DFT results

tetragonal (P42/nmc) HfO2 with Nd on 6.25% of the cation sites and compensating vacancies on 1.56% of the O sites, clamped to the polar phase's (111) plane at -2% biaxial strain, in its own lowest orientation, one quasi-random Hf30Nd2O63 cell | r²SCAN+rVV10 (remark: not checked against measurements; the tetragonal cell is distorted, and is tetragonal only on average) | shortest axis of the pseudocubic unit cell: 5.076 angstrom | intermediate pseudocubic lattice parameter: 5.089 angstrom | longest pseudocubic lattice constant: 5.151 angstrom
amorphous In-Ga-Zn oxide (In:Ga:Zn = 2:2:1), Zn atom (bonded to 4 O at 1.90 to 2.05 Å), defect-free, quenched sample 8 | LAK on r²SCAN geometries (remark: such values missed their lab check; a learned potential made the glass) | ⁶⁷Zn quadrupole coupling C_Q (eQV_zz/h): 24.9 MHz
OH adsorbed on amorphous Al2O3 with 7.2 OH per nm², coverage 0.90 per nm², intact | RPBE-D3//r²SCAN+rVV10 (remark: not checked against measurements; one small patch, and a learned potential made the glass; the surface is metastable, as it has a lower form; at best metastable, as a reacted form is lower in r2SCAN+rVV10) | binding energy to the surface (negative if bound): -1.09 eV
Cu (#225), atomic hydrogen adsorbed on the (111) surface, unreconstructed, with the B step (close-packed, with a triangular microfacet), on the vicinal (332) surface with terraces 11.7 Å wide, one H per 7.6 Å of step, with H at the step, in an hcp hollow, bonded to 1 Cu of the step's edge and 2 Cu of the terrace | PBEsol (remark: not checked against measurements; sensitive to the k-mesh) | E − E(most stable terrace site): -0.03 eV
pair of neutral Se and Y atoms in vacuum, lowest electronic state found, head-on collision, by centre-of-mass energy | scalar-relativistic LDA (remark: not checked against measurements) | distance of closest approach r0 at E = 1 eV: 1.797 angstrom | distance of closest approach r0 at E = 3 eV: 1.744 angstrom | distance of closest approach r0 at E = 10 eV: 1.614 angstrom | distance of closest approach r0 at E = 30 eV: 1.407 angstrom | distance of closest approach r0 at E = 100 eV: 1.121 angstrom | distance of closest approach r0 at E = 300 eV: 0.860 angstrom
gaseous WCp(CO)(NO), name: carbonyl(cyclopentadienyl)(nitrosyl)tungsten | binary-encounter-Bethe (BEB) theory on Hartree-Fock orbitals with an ωB97M-V threshold (remark: not checked against measurements; its ionization threshold is unsure; Hartree-Fock's electronic state may differ from DFT's; a ground state's spin is unsure) | maximum total electron ionization cross section σ_max: 21.3 Å² | incident electron energy at maximum ionization cross section: 78 eV
ZrCp(NMe2)3 adsorbed on Mo(110), with half a layer of O in threefold hollows (2×1), coverage 0.89 per nm², reacted: split into ZrC9H17N2 (on Mo and O) and C2H6N (on Mo), 1 Zr-N bond opened | vdW-DF2 (remark: not checked against measurements; other products may be lower) | reactive adsorption energy relative to the gas-phase molecule (negative = exothermic): -2.12 eV
Ir (Fm-3m), Cl trapped at a vacancy, Cl next to 9 Ir, including the vacancy's formation, Cl taken from Cl2 gas | r²SCAN+rVV10 on rescaled r²SCAN geometries (remark: not checked against measurements) | solution energy without ZPE correction: 4.28 eV | dissolution energy with r2SCAN zero-point correction: 4.31 eV
wurtzite AlN (P63mc), vacancy of Al next to interstitial H, charge +1, spin 3/2, about Cs symmetry, nucleus: Al with 4 N at 1.87 to 1.90 Å, 1.9 Å from the atom with the most spin, mean of 2 alike | HSE06 (remark: a state with opposed spins is lower; the ground state is unsure; the isotropic part lacks core polarization) | a_iso(²⁷Al): -8.59 MHz | ²⁷Al anisotropic hyperfine constant b (A∥ = a + 2b): 0.44 MHz
amorphous InGaZnO₄ with a low mass density of 5.24 g cm⁻³, Ga atom (bonded to 4 O; 2.60 Å from the defect) at interstitial H (charge -1; as a hydroxyl; nearest metals Zn at 2.4 Å, Ga at 2.6 Å, In at 2.6 Å, In at 2.7 Å and Ga at 2.9 Å) | HSE06 on r²SCAN geometries (remark: such values missed their lab check; a learned potential made the glass; metals trap two of the electrons, and in HSE06 such forms are almost never as stable as charge +1; the sign means little, as η is near 1) | ⁷¹Ga C_Q: 11.4 MHz
Si₄₆N₃₂C₂₆H₂₈ model of a-SiCN:H at 21 at% H, one HCl molecule | PBE0-D3(BJ) on r²SCAN+rVV10 geometries (remark: not checked against measurements; the glass is a bond-switching model; for the intact gas, which may also react with the glass; may be too low, as a cell with no path isn't counted; in some cells counted from a lower form of the glass) | barrier to diffusion (highest point of the easiest path through the glass, relative to the lowest site, median from one cell): 1.41 eV
CH4 adsorbed on amorphous SiO2 with 4.1 OH per nm², coverage 0.69 per nm², intact | r²SCAN+rVV10 (remark: one small patch, and a learned potential made the glass; the surface is metastable, as it has a lower form) | minimum non-bonding separation of adsorbate C from surface H: 2.29 angstrom | maximum adsorption-induced C–H bond length change: 0.002 angstrom
c-HfO₂ (100) slab in vacuum (Fm-3m, 5 cation layers), bare, held to its symmetry | r²SCAN+rVV10 (remark: the same calculation in HSE06 missed its lab check; keeps its phase only while its symmetry is held; the k-mesh can miss a band edge) | average bulk-referenced IP of the two surfaces: 8.06 eV
Si(110):H, one H on each top Si atom, after substituting Cl for 2.4 H per nm², 1.25 nm² cell | r²SCAN+rVV10 (remark: this method missed its lab check on level shifts) | VBM of the upper half of the slab vs. vacuum: -5.29 eV | CBM of the slab's upper half vs. vacuum: -4.07 eV
gas-phase dissociative ionization e⁻ + HfCl2(NMe2) → HfCl2 + NMe2⁺ + 2 e⁻ | B2GP-PLYP-D3(BJ)//ωB97X-D3(BJ) (remark: not checked against measurements; spin-contaminated; a ground state's spin is unsure; the ion is taken intact, though it has a lower isomer) | thermodynamic threshold energy at 0 K: 13.02 eV
reaction TiCpCl2* + AlH(CH3)2Cl* → TiHCpCl2* + Al(CH3)2Cl* on Al-terminated γ-TiAl(110) | optB88-vdW//rev-vdW-DF2 (remark: this method puts whole depositions too far uphill; a bond is so stretched that an adsorbate may be little more than its pieces) | ΔE_rxn (species adsorbed separately): -0.26 eV
KNb4O6 (P4/mmm), r2SCAN structure | LAK + Boltzmann transport with a constant mean free path (remark: the same calculation in r2SCAN missed its lab check) | effective carrier density derived from the magnitude of the averaged Hall coefficient at 295 K: 3.99 ×10²² cm⁻³ | ratio of Hall mobility to mean free path (in nm) at 295 K: 0.734 cm² V⁻¹ s⁻¹
[Al(C₂H₄NO₂)(H₂O)₄]²⁺(aq), octahedral, singlet, ligand bound by 1 O on N and 1 carbonyl O, protonated at amide N; ligand, in any protonation state: acetohydroxamate | ωB97M-V/SMD//B3LYP-D4 with no outer waters | HOMO energy: -9.531 eV | LUMO level (possibly a diffuse orbital): 0.324 eV | ΔG_solv (implicit solvent): -907.3 kJ/mol | dipole moment in the center-of-mass frame: 10.56 D
amorphous In-Ga-Zn-O (In:Ga:Zn = 5:1:3), Zn atom (bonded to 5 O at 1.96 to 2.35 Å), defect-free, quenched sample 2 | HSE06 on r²SCAN geometries (remark: such values missed their lab check; a learned potential made the glass) | ⁶⁷Zn quadrupole coupling C_Q (eQV_zz/h): -13.0 MHz
rutile TiO2 with 2 Y for Ti and 2 interstitial H in 8 formula units, lowest arrangement found, stress-free, space group Ima2, the ideal rutile cell's axes a ≤ b, single domain at 0 K and fixed strain | LDA (remark: the same calculation in r2SCAN+rVV10 missed its lab check; undoped rutile TiO2 comes out much too soft) | εr along c between E = −1 and +1 MV/cm: 53.2 | induced polarization ΔPc (E ∥ c, 1 MV/cm): 4.62 μC/cm² | energy storage density at 1 MV/cm along c: 2.31 J/cm³
the gas-phase dissociation Zr(CF3)Cl3 → ZrCl3 + CF3 | ωB97M-V//ωB97X-D3(BJ) (remark: not checked against measurements) | BDE at 0 K: 2.82 eV
freestanding Hf₀.₅Zr₀.₅O₂ membrane with (100) faces and 6 cation layers, derived from the antipolar orthorhombic Pbca polymorph, indexed on a 10.0 × 5.2 × 5.1 Å cell, Hf and Zr in alternate planes, with 1 × (O replaced by NH) on each face per 27 Å² cell | HSE06 on r²SCAN+rVV10 geometries (remark: not checked against measurements; sensitive to the arrangement of H; the k-mesh can miss a band edge) | ionization energy averaged over both surfaces: 6.27 eV | χ (mean of both faces): 2.23 eV | calculated energy gap (counting any surface states): 4.05 eV
C1 (CaF2-type) CoSi₂ with Ni substituted on Si sites at the Σ11 (113)[11̄0] symmetric tilt grain boundary, substituting for Si 1.6 Å from the boundary plane, one solute atom per 0.94 nm² | r²SCAN (remark: not checked against measurements) | energy of the segregated solute minus that of the solute on a substitutional site in bulk CoSi₂: -0.79 eV
extra Se atom at an interstitial site inside free-standing Janus monolayer MoSSe in the 2H phase | r²SCAN+rVV10 (remark: the same atoms are lower as another defect; such values missed their lab check) | (2+/1+) defect level above the top of the valence band: -0.25 eV | (2+/1+) defect level below the bottom of the conduction band: 1.92 eV | CTL (+2/+1) w.r.t. vacuum: -6.13 eV | (1+/0) defect level above the top of the valence band: 0.40 eV | (1+/0) defect level below the bottom of the conduction band: 1.26 eV | CTL (+1/0) w.r.t. vacuum: -5.48 eV
amorphous indium gallium oxide with an atomic In:Ga ratio of 3:1, Ga atom (bonded to 5 O; 3.52 Å from the defect) at an O vacancy holding one H (charge +1; as H on metal; the missing O was bonded to 3 In and 1 Ga; nearest metals In at 2.0 Å, In at 2.2 Å, In at 2.3 Å, Ga at 2.9 Å and In at 3.7 Å) | r²SCAN (remark: not checked against measurements; a learned potential made the glass; without the cell's charged background, about 0.2 eV higher per unit of positive charge; with the core hole its sign may differ) | initial-state Ga 1s core-level binding energy shift relative to the Ga average in the defect-free film: 0.07 eV | initial-state ΔBE(Ga 1s) vs. the same atom without the defect: 0.07 eV
the gas-phase ion-pair formation e⁻ + YI3 → YI2⁺ + I⁻ + e⁻ | PBE0-D3(BJ)//ωB97X-D3(BJ) (remark: not checked against measurements) | thermodynamic threshold energy at 0 K: 7.33 eV
gaseous SnCl⁻, triplet, anion of: tin monochloride | ωB97X-D3(BJ) | zero point energy (ZPE): 0.016 eV | harmonic frequency ωe: 261 cm-1
Cl substitutional at the Se site of freestanding single-layer 1T-SnSe₂ | HSE06 (remark: depends on the cell's size; not checked against measurements) | formation energy of the neutral defect relative to gas-phase Cl₂ and solid Se: -0.50 eV
(0001) face of ruthenium with 25% of its hcp hollows filled by oxygen in a 2×2 superstructure, surface Ru atom (bonded to H and 9 Ru; 1.2 Å below the adsorbate-free surface's top heavy atom) beside the adsorbed product of the step NH3 → NH2* + H* (NH3 dissociates at a bond to H), coverage 0.99 per nm² | RPBE ΔSCF on r²SCAN+rVV10 geometries (remark: the product may have lower forms) | binding energy Eb of the ruthenium 3d5/2 level with respect to the Fermi energy after calibration to one experimental line: 279.54 eV | Ru 3d5/2 binding energy shift relative to the substrate peak: -0.45 eV
cyclo[CCCH₂CCHCHCHCH]* → CH₂CCHCHCHCHCC* on Si-terminated PtSi(011) (b < a < c) | harmonic transition-state theory on r²SCAN+rVV10//rev-vdW-DF2 (remark: the same calculation in rev-vdW-DF2 missed its lab check on barriers) | log10(kf/s⁻¹) at 200 °C: 8.5 | log10(kf/s⁻¹) at 300 °C: 9.5 | log10(kf/s⁻¹) at 400 °C: 10.3 | base-10 logarithm of the reverse reaction rate constant in s⁻¹ at 300 °C: 3.6
ZrF₄ (β polymorph), (100) surface, reaction Zr* + F* + Sn(acac)2(g) → Zr(acac)* + SnF(acac)(g) at a top Zr atom (originally bonded to 6 F), 1.54 nm² cell | r²SCAN+rVV10 (remark: not checked against measurements) | ΔE of ligand uptake: -1.32 eV
pair of neutral Mo and Rh atoms in vacuum, lowest electronic state found, positive if the Rh end is positive | scalar-relativistic r²SCAN | dipole moment μ at an interatomic distance of 0.7 Å: -1.96 D | dipole moment μ at an interatomic distance of 0.8 Å: -2.55 D | dipole moment μ at an interatomic distance of 0.9 Å: -2.68 D | dipole moment μ at an interatomic distance of 1 Å: -2.74 D | dipole moment μ at an interatomic distance of 1.1 Å: -0.81 D | dipole moment μ at an interatomic distance of 1.2 Å: -1.02 D